{"formula": "monoclinic hafnium dioxide", "sg": "#14", "case": "S–Ca defect pair (SO–CaHf), charge +1, spin 1/2, on the O site with 3 Hf at a mean 2.08 Å, about C1 symmetry, nucleus: O with 4 Hf at 2.12 to 2.28 Å, 2.82 Å from the atom with the most spin", "xc": "DD-PBE0 on HSE06 geometries", "remark": "this charge is never the stable one", "isotropic ¹⁷O hyperfine coupling a [MHz]": -4.38, "axial ¹⁷O hyperfine coupling b (A∥ = a + 2b) [MHz]": -2.03, "quadrupole coupling eQVzz/h of ¹⁷O [MHz]": -0.95, "net spin on the atom (in its Voronoi cell) [electrons]": 0.012}
{"formula": "wurtzite zinc monoxide", "sg": "#186", "case": "substitutional Cr on the Zn site (CrZn), minimum-energy configuration at every charge state", "xc": "DFT-HSE06", "remark": "not checked against measurements", "transition level above valence band (+2/+1) [eV]": 1.48, "pressure coefficient of the transition level's height above the valence band (+2/+1) [meV/GPa]": -23, "pressure coefficient of the transition level's depth below the conduction band (+2/+1) [meV/GPa]": 39}
{"formula": "third intermediate in the aqueous cleavage of the Si-N bond of SiF3-NHSiH3 (a cluster model of silicon nitride) by water", "case": "4 further explicit waters, in pure water, associative path; at this point: adduct", "xc": "ωB97M-V/SMD//B3LYP-D4", "Si-N Wiberg bond order (bond to the leaving group)": 0.43, "intrinsic atomic orbital charge on the central Si [e]": 2.00, "intrinsic atomic orbital charge on the leaving N [e]": -0.95, "Si-O Wiberg bond order (new bond)": 0.75}
{"formula": "SiO2/Si0.75Ge0.25(001) stack with the Si0.75Ge0.25 coherently strained to silicon", "case": "O atom (bonded to 2 Si at 1.63 to 1.66 Å with an angle of 130°; 3.4 Å from the defect's centre; 0.8 Å into the amorphous SiO2 from the interface) at a Si dangling bond (backed by three Si) (charge 0; spin moment 1 μB; 0.8 Å into the Si0.75Ge0.25 from the interface) in a stack", "xc": "r²SCAN ΔSCF on HSE06 geometries", "remark": "atoms' shifts narrowly missed their lab check; one small model of the interface; the alloy is an ordered stand-in; the mean of any spin-split line", "core-level O 1s binding-energy shift (relative to the mean line inside the amorphous SiO2 without the defect) [eV]": -1.15}
{"formula": "Al6Re", "sg": "Cmcm", "case": "0.2 at.% excess Re", "xc": "PBEsol + dilute-defect thermodynamics", "remark": "the same calculation in r2SCAN missed its lab check on diffusion in compounds; a lower path may exist; may depend on the cell's size", "effective activation energy at 300 °C of diffusion by the divacancy, formation plus migration (along b) [eV]": 6.79}
{"formula": "amorphous In-Ga-Zn oxide (In:Ga:Zn = 2:1:3)", "case": "O atom (neighbours In at 2.05 Å (which has 5 O), Zn at 2.16 Å (5 O), In at 2.28 Å (6 O), In at 2.29 Å (6 O)), defect-free, quenched sample 6", "xc": "DFT-r2SCAN", "remark": "not checked against measurements; a learned potential made the glass", "initial-state O 1s binding-energy shift (relative to its element's mean in the defect-free film) [eV]": -0.33}
{"formula": "Si(100)-2×1 fully terminated by H–Si–Si–H dimers", "case": "reaction Si-H* + AlEt3 → Si-Et* + AlHEt2 (ligand's swap with surface hydrogen), 1.18 nm² supercell", "xc": "r²SCAN+rVV10", "remark": "not checked against measurements", "adsorption energy before reaction (negative if bound) [eV]": -0.67, "reaction energy (from the separated reactants to the separated products) [eV]": -0.10, "reaction energy (from the separated reactants to the separated products, at the best site found) [eV]": -0.15, "reaction energy (from the separated reactants to the adsorbed products, before desorption) [eV]": -0.64, "desorption energy of the gaseous product [eV]": 0.55}
{"formula": "bare Ir(111)", "case": "band of the C-H stretch of CH bonded to two C and Ir (the higher in wavenumber of 2 such; 4 modes per cell) at the reacting site before the step C5H5* + H* → CpH (earlier: CpH dissociates at a bond to H), 1.0 nm² cell", "xc": "DFT-PBEsol", "remark": "not checked against measurements", "infrared intensity (per cell, field normal to the surface) [km/mol]": 0.4}
{"formula": "amorphous InGaZnO_x (In/Ga/Zn molar ratio 1/4/1)", "case": "Ga atom (bonded to 4 O; 3.17 Å from the defect) at interstitial H (charge +1; as a hydroxyl; nearest metals Ga at 2.3 Å, Ga at 2.6 Å, In at 2.7 Å, Zn at 3.0 Å and Ga at 3.2 Å)", "xc": "DFT-r2SCAN", "remark": "such values missed their lab check; a learned potential made the glass", "quadrupole coupling C_Q of ⁷¹Ga [MHz]": -17.3, "field-gradient asymmetry η": 0.83}
{"formula": "monoclinic (P21/c) Hf0.5Zr0.5O2 with Ho on 12.5% of the cation sites and compensating vacancies on 3.12% of the O sites", "case": "stress-free, one quasi-random Hf14Zr14Ho4O62 cell", "xc": "r²SCAN+rVV10", "remark": "not checked against measurements", "mean optical permittivity": 4.60}
{"formula": "zircon-type hafnium(IV) silicate", "case": "substitutional Fe on the Hf site (FeHf), charge 0, spin 3, about C1 symmetry, nucleus: O with 1 Si at 1.64 Å, 1 Fe at 2.11 Å and 1 Hf at 2.24 Å, 2.11 Å from the atom with the most spin", "xc": "DFT-HSE06", "remark": "the ground state is unsure", "net p spin on the atom (in its PAW sphere) [electrons]": 0.073}
{"formula": "amorphous SiO2 with 4.1 OH per nm²", "case": "reaction O-H* + O-GeH3* → (O)2GeH2* + H2 (later ligand exchange; following O-H* + Ge2H6 → O-GeH3* + GeH4; the grafted Ge is bonded to one O of the surface; GeH3 = germyl), 1.45 nm² cell", "xc": "HSE06-D3(BJ)//r²SCAN+rVV10", "remark": "r2SCAN+rVV10 missed its lab check on barriers; may be largely strain; one patch of a glass that a learned potential made", "activation barrier [eV]": 2.11, "reverse barrier (from the adsorbed products) [eV]": 1.57}